Calculated properties

Q: What does HSE06 on r2SCAN geometries give for a Zn atom (bonded to 4 O; 3.47 Å from the defect) at interstitial H (charge -1; as H on metal; nearest metals Zn at 1.7 Å, In at 2.1 Å, Zn at 2.3 Å, Ga at 2.6 Å and In at 3.2 Å) in amorphous indium gallium zinc oxide with an atomic ratio of In:Ga:Zn = 1:1:2 (remark: such values missed their lab check; a learned potential made the glass; usually not the lowest form at this charge)?
A: The zinc-67 quadrupolar coupling C_Q is -17.3 MHz.

Q: What does r2SCAN give for a Zn atom (bonded to 4 O at 1.86 to 2.05 Å) in a-InZnO (In:Zn = 5:1) (defect-free, melt-quenched sample 2) (remark: such values missed their lab check; a learned potential made the glass)?
A: The zinc-67 quadrupolar coupling C_Q is 28.7 MHz and the EFG asymmetry parameter η is 0.74.

Q: What does HSE06 on r2SCAN geometries give for a Zn atom (bonded to 4 O at 1.88 to 2.16 Å) in a-InGaZnO$_4$ model prepared by cooling at 270 K/ps (defect-free, melt-quenched sample 6) (remark: such values missed their lab check; a learned potential made the glass)?
A: The zinc-67 quadrupolar coupling C_Q is 36.3 MHz.

Task: estimate the r2SCAN result for a Zn atom (bonded to 4 O; 3.68 Å from the defect) at an O vacancy (charge 0; the missing O was bonded to 2 In and 1 Ga; nearest metals Ga at 1.5 Å, In at 1.8 Å, Zn at 3.2 Å, In at 3.3 Å and Zn at 3.4 Å) in amorphous In-Ga-Zn oxide (In:Ga:Zn = 5:1:6) (remark: such values missed their lab check; a learned potential made the glass; includes a lasting rearrangement of the glass).
Answer: zinc-67 quadrupolar coupling C_Q 12.3 MHz and EFG asymmetry parameter η 0.22

Q: What does r2SCAN give for a Zn atom (bonded to 5 O at 1.91 to 2.45 Å) in amorphous In-Ga-Zn oxide (In:Ga:Zn = 2:1:3) (defect-free, quenched sample 2) (remark: such values missed their lab check; a learned potential made the glass)?
A: The zinc-67 quadrupolar coupling C_Q is -22.2 MHz and the EFG asymmetry parameter η is 0.32.

Q: What does r2SCAN give for a Zn atom (bonded to 4 O at 1.90 to 2.04 Å) in amorphous indium gallium zinc oxide with an atomic ratio of In:Ga:Zn = 2:1:1 (defect-free, melt-quenched sample 2) (remark: such values missed their lab check; a learned potential made the glass)?
A: The zinc-67 quadrupolar coupling C_Q is 18.2 MHz and the EFG asymmetry parameter η is 0.88.

Task: estimate the r2SCAN result for a Zn atom (bonded to 4 O at 1.92 to 2.18 Å) in amorphous indium gallium zinc oxide with an atomic ratio of In:Ga:Zn = 5:1:3 (defect-free, melt-quenched sample 2) (remark: such values missed their lab check; a learned potential made the glass).
Answer: zinc-67 quadrupolar coupling C_Q 33.3 MHz and EFG asymmetry parameter η 0.26

Q: What does r2SCAN give for a Zn atom (bonded to 4 O at 1.94 to 2.04 Å) in a-InZnO (In:Zn = 1:2) (defect-free, melt-quenched sample 1) (remark: such values missed their lab check; a learned potential made the glass)?
A: The zinc-67 quadrupolar coupling C_Q is 28.9 MHz and the EFG asymmetry parameter η is 0.54.

Q: What does r2SCAN give for a Zn atom (bonded to 4 O; 3.95 Å from the defect) at an O vacancy holding one H (charge -1; as H on metal; the missing O was bonded to 1 Ga and 3 Zn; nearest metals Zn at 1.5 Å, Zn at 1.6 Å, Zn at 1.8 Å, Zn at 2.0 Å and Zn at 3.3 Å) in a-GaZnO (Ga:Zn = 1:2) (remark: such values missed their lab check; a learned potential made the glass; metals trap two of the electrons, and in HSE06 such forms are almost never as stable as charge +1)?
A: The zinc-67 quadrupolar coupling C_Q is 23.1 MHz and the EFG asymmetry parameter η is 0.48.

Task: estimate the r2SCAN result for a Zn atom (bonded to 4 O at 1.94 to 2.01 Å) in a-InZnO (In:Zn = 1:5) (defect-free, melt-quenched sample 1) (remark: such values missed their lab check; a learned potential made the glass; the sign means little, as η is near 1).
Answer: zinc-67 quadrupolar coupling C_Q 15.7 MHz and EFG asymmetry parameter η 0.94

Task: estimate the r2SCAN result for a Zn atom (bonded to 4 O; 3.40 Å from the defect) at an O vacancy (charge +2; the missing O was bonded to 3 Ga; nearest metals Ga at 1.9 Å, Ga at 1.9 Å, Ga at 2.4 Å, Zn at 2.7 Å and Zn at 3.1 Å) in amorphous indium gallium zinc oxide with an atomic ratio of In:Ga:Zn = 1:3:2 (remark: such values missed their lab check; a learned potential made the glass).
Answer: zinc-67 quadrupolar coupling C_Q -16.0 MHz and EFG asymmetry parameter η 0.51

Q: What does LAK on r2SCAN geometries give for a Zn atom (bonded to 4 O at 1.98 to 2.08 Å) in amorphous indium gallium zinc oxide with an atomic ratio of In:Ga:Zn = 1:3:6 (defect-free, melt-quenched sample 3) (remark: such values missed their lab check; a learned potential made the glass)?
A: The zinc-67 quadrupolar coupling C_Q is -18.5 MHz.

Task: estimate the r2SCAN result for a Zn atom (bonded to 4 O; 3.91 Å from the defect) at an O vacancy (charge +2; the missing O was bonded to 1 In and 3 Zn; nearest metals Zn at 2.0 Å, Zn at 2.3 Å, In at 2.4 Å, Zn at 2.6 Å and Zn at 3.3 Å) in amorphous indium gallium zinc oxide with an atomic ratio of In:Ga:Zn = 1:1:4 (remark: such values missed their lab check; a learned potential made the glass; the sign means little, as η is near 1).
Answer: zinc-67 quadrupolar coupling C_Q 18.1 MHz and EFG asymmetry parameter η 0.95

Task: estimate the LAK on r2SCAN geometries result for a Zn atom (bonded to 4 O; 2.62 Å from the defect) at interstitial H (charge -1; as H on metal; nearest metals Zn at 1.6 Å, Ga at 2.6 Å, Zn at 2.6 Å, Zn at 3.0 Å and Ga at 3.1 Å) in a-GaZnO (Ga:Zn = 1:1) (remark: such values missed their lab check; a learned potential made the glass; usually not the lowest form at this charge).
Answer: zinc-67 quadrupolar coupling C_Q 14.8 MHz

Task: estimate the LAK on r2SCAN geometries result for a Zn atom (bonded to 4 O; 3.55 Å from the defect) at interstitial H (charge +1; as a hydroxyl; nearest metals In at 2.6 Å, In at 2.6 Å, Zn at 2.7 Å, Zn at 2.8 Å and Zn at 3.0 Å) in a-InZnO (In:Zn = 2:1) (remark: such values missed their lab check; a learned potential made the glass; includes a lasting rearrangement of the glass).
Answer: zinc-67 quadrupolar coupling C_Q -28.6 MHz

Q: What does LAK on r2SCAN geometries give for a Zn atom (bonded to 4 O at 1.95 to 2.09 Å) in amorphous indium gallium zinc oxide with an atomic ratio of In:Ga:Zn = 2:1:2 (defect-free, melt-quenched sample 3) (remark: such values missed their lab check; a learned potential made the glass; the sign means little, as η is near 1)?
A: The zinc-67 quadrupolar coupling C_Q is 18.7 MHz.